Computed values

1. substitutional F at the O site in low-density amorphous InGaZnO$_4$ (ρ = 5.24 g/cm³), at an O site originally bonded to Zn at 1.86 Å, Zn at 1.89 Å, In at 2.05 Å: HISS (remark: a learned potential made the glass; not checked against measurements; one site in one model; includes a lasting rearrangement of the glass) (+/-) charge transition level below the CBM -0.41 eV